PBE gives the (11-20) surface of CdZn (P-6m2) (7.3 Å film) a γ_surf of 0.43 J m-2. SCAN gives wurtzite beryllium oxide(112̄0) (film thickness 5.4 Å) (remark: doubtful: it includes the strain energy of another functional's geometry) a γ_surf of 1.60 J m-2. r2SCAN gives tetragonal rutile tin dioxide(100) (film thickness 7.3 Å) a γ_surf of 1.48 J m-2. MACE-MPA-0 (machine-learned potential) predicts that SnSiO₄(010) (Cmmm, No. 65) (film thickness 9.7 Å) has a γ_surf of 1.19 J m-2. PET-OMAD-S (machine-learned potential) gives Al₂RuN₃(010) (Pmmn, No. 59) (film thickness 4.2 Å) a γ_surf of 1.22 J m-2. r²SCAN+rVV10 gives the (001) surface of ZrTiO4 (P21) (5.1 Å film) (remark: doubtful: it includes the strain energy of another functional's geometry) a γ_surf of 2.60 J m-2. PBE predicts that silver gallium oxide(112̄0) (P3m1, No. 156) (film thickness 6.2 Å) (remark: doubtful: it includes the strain energy of another functional's geometry) has a γ_surf of 0.12 J m-2. LDA predicts that Al₂GaInN₄(010) (Cm, No. 8) (film thickness 8.1 Å) (remark: doubtful: it includes the strain energy of another functional's geometry) has a γ_surf of 2.05 J m-2.